## RhCoAl2 (Fm-3m), (110) surface, 8.2 Å film
HSE06 results
remark: doubtful: it includes the strain energy of another functional's geometry
specific surface energy: 2.23 J/m²

## monoclinic Sn2Si3C2Ge3 (C2), iron on the tin site, 1 in 6
r2SCAN results
ΔE_sub: 0.61 eV

## wurtzite-stannite Cu2HgSiS4, indium on the mercury site, 1 in 4
SCAN results
remark: doubtful
theoretical largest energy gap near the Fermi level: 0.429 eV

## monoclinic Ca2CoTeO6 (P2_1/c)
r2SCAN-L results
theoretical largest energy gap near the Fermi level: 1.043 eV
theoretical E_LUMO − E_HOMO: 1.043 eV

## monoclinic Ag2CdGeSeTe3 (Cm), (010) surface plane, 8.8 Å film
PBEsol+D3 results
E_vac − E_CBM: 4.37 eV

## monoclinic SrTiO3 (P2_1/m)
HSE06 results
theoretical minimum direct energy gap: 5.894 eV
measured: SrTiO3 (cubic perovskite): smallest direct gap 3.75 eV (298 K, Gamma-Gamma)

## orthorhombic Pb7S5SeTe (Imm2)
HSE06 results
theoretical largest energy gap near the Fermi level: 0.663 eV
theoretical E_LUMO − E_HOMO: 0.663 eV

## orthorhombic Mg2MnGaN4 (Pmn2_1)
HISS results
electron band mass: 0.80 m_e